DFT results

hexagonal V3CoBe3B2 (space group P-62m, no. 189) (spin-orbit: if heavy) was studied in r2SCAN, where its Allen–Dynes logarithmic average frequency equals 30.9 meV, its clean-limit London penetration depth (r2SCAN, with any spin-orbit correction) equals 85 nm, its coherence length ξ of the defect-free superconductor from r2SCAN, with any correction for spin-orbit interaction equals 27 nm, its superconducting gap variation across the Fermi surface (r2SCAN, SOC-corrected where applicable) equals 68 % and its λ × mean-squared phonon energy from r2SCAN (SOC correction included, if any) equals 888 meV². Within r2SCAN, ScBe2C2 (space group P-3m1) (spin-orbit: if heavy) is found to have an Allen–Dynes logarithmic average frequency of 54.3 meV, a clean-limit London penetration depth (r2SCAN, with any spin-orbit correction) of 43 nm, a coherence length ξ of the defect-free superconductor from r2SCAN, with any correction for spin-orbit interaction of 147 nm, a superconducting gap variation across the Fermi surface (r2SCAN, SOC-corrected where applicable) of 24 % and a λ × mean-squared phonon energy from r2SCAN (SOC correction included, if any) of 1796 meV². Within r2SCAN, tetragonal ZnTi4N5 (space group I4/m, no. 87) is found to have an Allen–Dynes logarithmic average frequency of 31.7 meV, a defect-free London length λL with the r2SCAN functional of 51 nm, a coherence length ξ of the defect-free superconductor calculated with the r2SCAN functional of 92 nm, a r2SCAN superconducting gap anisotropy on the Fermi surface of 80 % and a λep⟨(ħω)²⟩ with the r²SCAN functional of 979 meV². Within r2SCAN, orthorhombic ScBe2B (space group Cmcm, no. 63) (spin-orbit: if heavy) is found to have an Allen–Dynes logarithmic average frequency of 29.7 meV, a clean-limit London penetration depth (r2SCAN, with any spin-orbit correction) of 51 nm, a coherence length ξ of the defect-free superconductor from r2SCAN, with any correction for spin-orbit interaction of 168 nm, a superconducting gap variation across the Fermi surface (r2SCAN, SOC-corrected where applicable) of 78 % and a λ × mean-squared phonon energy from r2SCAN (SOC correction included, if any) of 951 meV². Within r2SCAN, cubic Sc3ZrN4 (space group Pm-3m, no. 221) (spin-orbit: if heavy) is found to have an Allen–Dynes logarithmic average frequency of 46.7 meV and a λ × mean-squared phonon energy from r2SCAN (SOC correction included, if any) of 764 meV². orthorhombic B4CN2 (space group Imma, no. 74) was studied in PBEsol, where its Allen–Dynes logarithmic average frequency equals 74.0 meV and its λ × mean-squared phonon energy equals 2202 meV². Within PBEsol, rhombohedral Zr7N6H2 (space group R-3m, no. 166) is found to have an Allen–Dynes logarithmic average frequency of 32.3 meV, an intrinsic London penetration depth of 42 nm, a ξ0 (clean limit) of 197 nm, a Fermi-surface variation of the superconducting energy gap Δ of 43 % and a λ × mean-squared phonon energy of 1076 meV². trigonal TiAl4C4 (space group P-3m1, no. 164) (spin-orbit: if heavy) was studied in r2SCAN, where its Allen–Dynes logarithmic average frequency equals 35.0 meV and its λ × mean-squared phonon energy from r2SCAN (SOC correction included, if any) equals 655 meV². Within PBEsol, hexagonal Ti4SiC3 (space group P63/mmc, no. 194) is found to have an Allen–Dynes logarithmic average frequency of 34.1 meV, an intrinsic London penetration depth of 62 nm, a ξ0 (clean limit) of 1019 nm and a λ × mean-squared phonon energy of 729 meV². Within r2SCAN, cubic Ti2TcRu (space group Fm-3m, no. 225) (spin-orbit: if heavy) is found to have an Allen–Dynes logarithmic average frequency of 24.3 meV and a λ × mean-squared phonon energy from r2SCAN (SOC correction included, if any) of 215 meV². AlB2-type TaB2 (space group P6/mmm, no. 191) was studied in PBEsol, where its Allen–Dynes logarithmic average frequency equals 24.1 meV, its intrinsic London penetration depth equals 29 nm, its ξ0 (clean limit) equals 60 nm, its Fermi-surface variation of the superconducting energy gap Δ equals 44 % and its λ × mean-squared phonon energy equals 1581 meV². Within PBEsol, AlTi4N5 (space group I4/mmm) is found to have an Allen–Dynes logarithmic average frequency of 35.9 meV, an intrinsic London penetration depth of 42 nm, a ξ0 (clean limit) of 34 nm, a Fermi-surface variation of the superconducting energy gap Δ of 34 % and a λ × mean-squared phonon energy of 1440 meV².